Simulation summary

SnAg2Cl6 (space group R-3, rhombohedral) (-2% isotropic strain within the (0001) plane) was studied in rev-vdW-DF2 (remark: doubtful), where its hole effective mass (harmonic mean over directions) equals 1.800 m₀. Within r2SCAN+rVV10, InScLa2O6 (space group C2/m, monoclinic) (remark: doubtful) is found to have a hole effective mass (harmonic mean over directions) of 1.347 m₀. CI3F (space group Pnma) (at 6 GPa) was studied in r2SCAN+D3(BJ) (remark: doubtful), where its hole effective mass (harmonic mean over directions) equals 0.748 m₀. Within AM05, AlCd2CuTe4 (space group I-42m, tetragonal) is found to have a hole effective mass (harmonic mean over directions) of 0.219 m₀. Sn2SeO5 (space group P-42_1c, tetragonal) was studied in PBEsol, where its hole effective mass (harmonic mean over directions) equals 1.815 m₀, its Voigt–Reuss–Hill shear modulus equals 11.77 GPa, its aggregate Young's modulus Y (VRH) equals 28.34 GPa, its C11 equals 20.66 GPa and its C12 equals 5.33 GPa. PbMg2Cl6 (space group P-31m, trigonal) (+3% isotropic strain within the (0001) plane) was studied in LDA (remark: doubtful), where its hole effective mass (harmonic mean over directions) equals 1.145 m₀. Within r2SCAN+D3(BJ)-ATM, NbGaBa2O6 (space group P4/mmm, tetragonal) (ε_[100] = -1.6%, uniaxial) (remark: doubtful) is found to have a hole effective mass (harmonic mean over directions) of 1.447 m₀. Within r²SCAN, C4H7BrINS2 (space group Cc) (remark: doubtful) is found to have a hole effective mass (harmonic mean over directions) of 2.729 m₀. Within PBEsol, Al2TaNbO8 (space group Cm) (-3% biaxial strain in the (100) plane) (remark: doubtful) is found to have a hole effective mass (harmonic mean over directions) of 3.349 m₀. Within PBEsol, Na3Cu3Sb2Se2S6 (space group P1) is found to have a hole effective mass (harmonic mean over directions) of 0.621 m₀. LaTlS2 (space group R-3m) (on the lattice of LaTlSe2) was studied in PBEsol, where its hole effective mass (harmonic mean over directions) equals 0.467 m₀, its Voigt–Reuss–Hill shear modulus equals 18.01 GPa, its aggregate Young's modulus Y (VRH) equals 44.67 GPa, its C11 equals 63.47 GPa and its C12 equals 17.30 GPa. Within LDA, GaAlAs2 (space group P-4m2) (+1.8% shear strain between [100] and [001]) is found to have a hole effective mass (harmonic mean over directions) of 0.164 m₀, a strain energy per atom of 1.274 meV/atom and a shearing stress of 1.017 GPa. Within PBEsol, Sc2Ba2S5 (space group Ima2, orthorhombic) is found to have a hole effective mass (harmonic mean over directions) of 0.473 m₀. Within PBEsol, ZnPb2MgS4 (space group I-4, tetragonal) (remark: doubtful: the cell's symmetry or starting geometry may have kept it from a lower structure) is found to have a hole effective mass (harmonic mean over directions) of 0.756 m₀. Tl2SeCl4Br2 (space group I4/mmm) (-3% biaxial strain in the (001) plane) was studied in PBEsol, where its hole effective mass (harmonic mean over directions) equals 0.927 m₀, its strain energy per atom equals 5.898 meV/atom and its average in-plane stress (σxx + σyy)/2 (tensile > 0) equals -1.216 GPa. Within r2SCAN+rVV10, Pt2HfSe3Te3 (space group Cm, monoclinic) (remark: doubtful: the gap is so narrow that the bands may be inverted) is found to have a hole effective mass (harmonic mean over directions) of 0.646 m₀. SnPbSeTe (space group P6_3mc, hexagonal) was studied in r2SCAN+rVV10, where its hole effective mass (harmonic mean over directions) equals 0.382 m₀. Xe (space group Fm-3m, cubic) (under 4.5 GPa) was studied in rVV10, where its hole effective mass (harmonic mean over directions) equals 0.727 m₀. Mg3Zn3Se2Te4 (space group P3m1) was studied in TASK, where its hole effective mass (harmonic mean over directions) equals 0.401 m₀. C12H4Cl4S4 (space group P2_1/c, monoclinic) (under 3 GPa) was studied in r2SCAN+D3(BJ) (remark: doubtful), where its hole effective mass (harmonic mean over directions) equals 4.518 m₀. Zn3Be3S4Te2 (space group P3m1, trigonal) was studied in BEEF-vdW, where its hole effective mass (harmonic mean over directions) equals 0.380 m₀. HfAlLaO5 (space group C2/c, monoclinic) was studied in TASK, where its hole effective mass (harmonic mean over directions) equals 2.646 m₀ and its median energy of optical excitations equals 11.00 eV. VLi3S3Te (space group R3m, rhombohedral) was studied in r²SCAN, where its hole effective mass (harmonic mean over directions) equals 1.663 m₀, its Voigt–Reuss–Hill shear modulus equals 5.74 GPa, its aggregate Young's modulus Y (VRH) equals 14.78 GPa, its C11 equals 20.69 GPa and its C12 equals 6.98 GPa. HgZn2MgS4 (space group I-4, tetragonal) was studied in r²SCAN, where its hole effective mass (harmonic mean over directions) equals 0.431 m₀.